Computed values

crystal & symmetry & system & functional & remark & result \\
\hline
ScZrSi & #157 & germanium substitutional on silicon (next to 6 Sc and 3 Zr), 1 of 18 replaced & DFT-PBEsol & - & substitution energy E_sub -0.1 eV \\
RhGe4 & #152 & indium substitutional on germanium (site 1 of 3), 1 of 24 replaced & DFT-HSE06 & - & substitution energy E_sub 0.2 eV \\
NbPt6In & #123 & neutral indium vacancy defect, periodic cell with 32 atoms & HSEsol & - & density of states N(E) averaged over approximately EF ± 0.4 eV 0.380 states/eV per atom \\
Ag2AlBO4 & #82 & (100) surface, 9.6-Å-thick slab & DFT-HSE06 & - & EA 3.5 eV \\
Ga3BN2As2 & #8 & - & DFT-r2SCAN & - & length of lattice vector a 12.78 Å; lattice constant b 3.449 Å; lattice parameter c 5.962 Å \\
Co3Cu3Al8 & #2 & neutral copper-on-aluminum antisite (site 1 of 4), 28-atom cell, μi = μi(pure element) & MACE-MPA-0 (machine-learned potential) & - & defect formation energy 1.0 eV \\
YSc3In4N8 & #160 & - & DFT-PBEsol & - & elastic constant C13 97.62 GPa; elastic constant C33 366.9 GPa; elastic constant C44 106.2 GPa; Voigt-Reuss-Hill Poisson ratio ν_VRH 0.241 \\
B2 IrAl & #221 & titanium substitutional on aluminum, 1 of 16 replaced & DFT-r2SCAN & - & substitution energy E_sub 0.3 eV \\
Ti6CoSe2 & #157 & neutral titanium vacancy defect (11-fold site), 27-atom cell, μi = μi(pure element) & r²SCAN+rVV10 & doubtful: it includes the strain energy of another functional's geometry & defect formation energy 1.9 eV \\
RaAgPoF & #129 & (100) surface, 9.4-Å-thick slab & DFT-r2SCAN & - & EA 2.7 eV \\
HfTaTi2Se8 & C2/m & - & r²SCAN+D3(BJ) & - & average volume per atom 23 Å3/atom \\
MgCd2S2Te & #156 & iodine substitutional on sulfur (next to 1 Cd and 3 Mg), 1 of 18 replaced & DFT-HSE06 & - & computed largest eigenvalue gap in the neighborhood of the Fermi level 0.935 eV; computed HOMO-LUMO gap 0.000 eV \\
TiTa4NbC6 & #156 & neutral tantalum-on-niobium antisite, 48-atom cell, μi = μi(pure element) & DFT-r2SCAN & - & defect formation energy -0.2 eV \\
Cs4HgP2 & #166 & (11-20) surface, 6.1-Å-thick slab & DFT-HSE06 & - & computed minimum vertical band gap 0.828 eV \\
Ni7PdAu6Al2 & #5 & - & DFT-r2SCAN & - & average volume per atom 14 Å3/atom \\
Fe7Rh & #229 & cobalt substitutional on rhodium, 1 of 4 replaced & DFT-r2SCAN & - & density of states N(E) averaged over approximately EF ± 0.4 eV 0.644 states/eV per atom; spin polarisation near the Fermi level -57.21 %; total spin magnetic moment of the cell 80.61 μ_B; maximum atom-resolved spin moment 2.925 μ_B \\
GaAlNAs & #31 & (100) surface, 8.7-Å-thick slab & PBEsol+D3 & doubtful: it includes the strain energy of another functional's geometry & γ_surf 0.9 J/m2 \\
In4GeS3 & #139 & (100) surface, 11.2-Å-thick slab & BEEF-vdW & doubtful: it includes the strain energy of another functional's geometry & γ_surf 0.3 J/m2 \\
Ti3WCo2 & #123 & neutral titanium vacancy defect (14-fold site), 24-atom cell, μi = μi(pure element) & r²SCAN+rVV10 & - & defect formation energy 3.6 eV \\
ScCo2ZnGe2 & #164 & (11-20) surface, 4.0-Å-thick slab & DFT-PBEsol & - & γ_surf 1.7 J/m2 \\
ScZrSnC & #164 & - & DFT-r2SCAN & - & length of lattice vector a 3.382 Å; lattice parameter c 14.68 Å \\
Bi3InO6 & R-3 & Se substituting for O (4-fold site), 1 in 24 & DFT-PBEsol & - & computed largest eigenvalue gap in the neighborhood of the Fermi level 1.831 eV; computed HOMO-LUMO gap 1.831 eV \\
Al2PSb & R3m & (11-20) surface, 4.1 Å film & HSEsol & - & computed band-gap energy 2.4 eV \\
Y2PtAs2 & - & (11-20) film, about 8 Å thick (on the ordered crystal's own axes), with Ni for the outermost Pt & DFT-PBEsol & - & ⟨dNN⟩ 2.584 Å; geometric thickness (center to center of the outermost atoms) 6.554 Å; separation between a replacement atom and the closest atom in the rest of the thin film 2.381 Å \\